DFT results

We ran CCSD(T)//ωB97X-D3(BJ) on the gas-phase dissociative electron attachment e⁻ + EtPO3H2 → CH3CH2P(O)OH⁻ + OH (parent molecule: ethylphosphonic acid) (remark: not checked against measurements) and found that its reaction threshold energy from thermochemistry at 0 K is 3.28 eV.
When the gas-phase ion-pair formation e⁻ + InMe(NH2)2 → In(NH2)2⁺ + CH3⁻ + e⁻ is calculated with ωB97M-V//ωB97X-D3(BJ) (remark: not checked against measurements), the reaction threshold energy from thermochemistry at 0 K is 9.36 eV.
When the gas-phase dissociative electron attachment e⁻ + SiF(NMe2)3 → SiF(NMe2)2⁻ + NMe2 is calculated with r2SCAN-D4//ωB97X-D3(BJ) (remark: not checked against measurements), the reaction threshold energy from thermochemistry at 0 K is 2.81 eV.
When the gas-phase DEA reaction InCl2(NSi2H6) + e⁻ → InCl(NSi2H6) + Cl⁻ is calculated with CCSD(T)//ωB97X-D3(BJ) (remark: not checked against measurements), the reaction threshold energy from thermochemistry at 0 K is 0.27 eV.
When the gas-phase dissociative ionization e⁻ + GaH2Br → GaHBr⁺ + H + 2 e⁻ is calculated with PBE0-D3(BJ)//ωB97X-D3(BJ) (remark: not checked against measurements), the reaction threshold energy from thermochemistry at 0 K is 10.57 eV.
We ran r2SCAN-D4//ωB97X-D3(BJ) on the gas-phase dissociative ionization e⁻ + Co(CO)2(NO)(CNMe) → Co(CO)(NO)(CNMe) + CO⁺ + 2 e⁻ (CNMe: methyl isocyanide) (remark: not checked against measurements) and found that its reaction threshold energy from thermochemistry at 0 K is 15.73 eV.
We ran r2SCAN-D4//ωB97X-D3(BJ) on the gas-phase dissociative ionization e⁻ + CuCl(PMe3) → CuCl⁺ + PMe3 + 2 e⁻ (remark: not checked against measurements) and found that its reaction threshold energy from thermochemistry at 0 K is 12.44 eV.
We ran B2GP-PLYP-D3(BJ)//ωB97X-D3(BJ) on the gas-phase dissociative electron attachment e⁻ + PCl2(OEt) → PCl2⁻ + OEt (remark: not checked against measurements; a structure keeps a stray imaginary mode) and found that its reaction threshold energy from thermochemistry at 0 K is 2.21 eV.
We ran B2GP-PLYP-D3(BJ)//ωB97X-D3(BJ) on the gas-phase dissociative ionization e⁻ + GaCl3(PMe3) → GaCl2(PMe3) + Cl⁺ + 2 e⁻ (remark: not checked against measurements) and found that its reaction threshold energy from thermochemistry at 0 K is 17.39 eV.
When the gas-phase dissociative ionization e⁻ + Mo(OMe) → Mo + OCH3⁺ (rearranged) + 2 e⁻ is calculated with CCSD(T)//ωB97X-D3(BJ) (remark: not checked against measurements), the reaction threshold energy from thermochemistry at 0 K is 10.21 eV.
When the gas-phase electron-impact dissociative ionization e + AsO(OH) → AsO⁺ + OH + 2e is calculated with B2GP-PLYP-D3(BJ)//ωB97X-D3(BJ) (remark: not checked against measurements), the reaction threshold energy from thermochemistry at 0 K is 12.15 eV.
We ran ωB97M-V//ωB97X-D3(BJ) on the gas-phase dissociative electron attachment e⁻ + Ru(acac)(CO)2 → Ru(acac)(CO)⁻ + CO (acac: acetylacetonato) (remark: not checked against measurements; a ground state's spin is unsure) and found that its reaction threshold energy from thermochemistry at 0 K is 1.00 eV.
We ran ωB97M-V//ωB97X-D3(BJ) on the gas-phase dissociative electron attachment e⁻ + PhCN → Ph⁻ + CN (parent molecule: benzonitrile) (remark: not checked against measurements) and found that its reaction threshold energy from thermochemistry at 0 K is 4.90 eV.
We ran PBE0-D3(BJ)//ωB97X-D3(BJ) on the gas-phase dissociative ionization e⁻ + PMe2(NHMe) → PMe2⁺ + NHMe + 2 e⁻ (remark: not checked against measurements) and found that its reaction threshold energy from thermochemistry at 0 K is 11.03 eV.
When dissociative ionization of gaseous MoF5(NCO) into MoF4(NCO) + F⁺ + 2 e⁻ by electron impact is calculated with ωB97M-V//ωB97X-D3(BJ) (remark: not checked against measurements), the reaction threshold energy from thermochemistry at 0 K is 20.80 eV.
When the gas-phase dissociative electron attachment e⁻ + CH2F2 → CHF2 + H⁻ is calculated with PBE0-D3(BJ)//ωB97X-D3(BJ) (remark: not checked against measurements), the reaction threshold energy from thermochemistry at 0 K is 3.53 eV.
We ran ωB97M-V//ωB97X-D3(BJ) on the gas-phase dissociative ionization e⁻ + Zr(NH2)(NMe2)2 → Zr(NMe2)2⁺ + NH2 + 2 e⁻ (remark: not checked against measurements) and found that its reaction threshold energy from thermochemistry at 0 K is 9.92 eV.
When the gas-phase DEA channel InH2(NH3) + e⁻ → InH(NH3)⁻ (as loosely bound fragments) + H is calculated with CCSD(T)//ωB97X-D3(BJ) (remark: not checked against measurements), the reaction threshold energy from thermochemistry at 0 K is 1.51 eV.
When the gas-phase dissociative ionization e⁻ + InCpMe2 → InMe2⁺ + Cp + 2 e⁻ is calculated with r2SCAN-D4//ωB97X-D3(BJ) (remark: not checked against measurements), the reaction threshold energy from thermochemistry at 0 K is 8.33 eV.
When the gas-phase electron-impact dissociative ionization e + Ge(GeH3)Cl3 → GeCl3⁺ + GeH3 + 2e is calculated with B2GP-PLYP-D3(BJ)//ωB97X-D3(BJ) (remark: not checked against measurements), the reaction threshold energy from thermochemistry at 0 K is 11.42 eV.
We ran PBE0-D3(BJ)//ωB97X-D3(BJ) on the gas-phase electron-impact dissociative ionization e + MoH(CO)3 → MoH(CO)2⁺ + CO + 2e (remark: not checked against measurements; a ground state's spin is unsure) and found that its reaction threshold energy from thermochemistry at 0 K is 9.16 eV.
We ran CCSD(T)//ωB97X-D3(BJ) on the gas-phase ion-pair formation e⁻ + Cu(vtms) → Cu⁻ + SiMe3(vinyl)⁺ + e⁻ (vtms: vinyltrimethylsilane) (remark: not checked against measurements) and found that its reaction threshold energy from thermochemistry at 0 K is 8.61 eV.
We ran r2SCAN-D4//ωB97X-D3(BJ) on dissociative electron ionisation of an isolated YS molecule into Y⁺, neutral S and 2 outgoing electrons (remark: not checked against measurements; a ground state's spin is unsure) and found that its reaction threshold energy from thermochemistry at 0 K is 11.73 eV.
We ran r2SCAN-D4//ωB97X-D3(BJ) on the gas-phase dissociative electron attachment e⁻ + AlH → Al + H⁻ (remark: not checked against measurements) and found that its reaction threshold energy from thermochemistry at 0 K is 2.22 eV.
We ran r2SCAN-D4//ωB97X-D3(BJ) on the gas-phase dissociative ionization e⁻ + BMeF2 → BF2 + CH3⁺ + 2 e⁻ (remark: not checked against measurements) and found that its reaction threshold energy from thermochemistry at 0 K is 14.51 eV.
We ran CCSD(T)//ωB97X-D3(BJ) on ion-pair production in the gas phase (e + CF3SH → CF3⁺ + SH⁻ + e) (parent molecule: trifluoromethanethiol) (remark: not checked against measurements) and found that its reaction threshold energy from thermochemistry at 0 K is 10.06 eV.
When the gas-phase dissociative ionization e⁻ + CHClBr2 → CHClBr + Br⁺ + 2 e⁻ is calculated with PBE0-D3(BJ)//ωB97X-D3(BJ), the reaction threshold energy from thermochemistry at 0 K is 14.20 eV.
We ran CCSD(T)//ωB97X-D3(BJ) on the gas-phase dissociative ionization e⁻ + Al(O)Me → AlMe⁺ + O + 2 e⁻ (remark: not checked against measurements) and found that its reaction threshold energy from thermochemistry at 0 K is 13.05 eV.
When the gas-phase ion-pair formation e⁻ + Ga(CH2Ph)Cl2 → Ga(CH2Ph)Cl⁺ + Cl⁻ + e⁻ is calculated with B2GP-PLYP-D3(BJ)//ωB97X-D3(BJ) (remark: not checked against measurements), the reaction threshold energy from thermochemistry at 0 K is 7.48 eV.
We ran B2GP-PLYP-D3(BJ)//ωB97X-D3(BJ) on the gas-phase electron–GeHI collision process yielding the GeH⁺ fragment ion, a neutral I atom and 2 free electrons (remark: not checked against measurements) and found that its reaction threshold energy from thermochemistry at 0 K is 10.56 eV.
We ran ωB97M-V//ωB97X-D3(BJ) on the gas-phase ion-pair formation e⁻ + SiH2MeCl → SiHMeCl⁺ + H⁻ + e⁻ (remark: not checked against measurements) and found that its reaction threshold energy from thermochemistry at 0 K is 10.30 eV.
When the gas-phase dissociative ionization e⁻ + Ti(NEtMe)3 → Ti(NEtMe)2 + NEtMe⁺ (rearranged) + 2 e⁻ is calculated with r2SCAN-D4//ωB97X-D3(BJ) (remark: not checked against measurements), the reaction threshold energy from thermochemistry at 0 K is 8.69 eV.